Simulation summary

## rhombohedral Ra2AsCl (space group R-3m)
HSE results
calculated least direct gap: 1.79 eV
calculated band gap with spin-orbit coupling: 1.70 eV
calculated least direct gap with spin-orbit coupling: 1.70 eV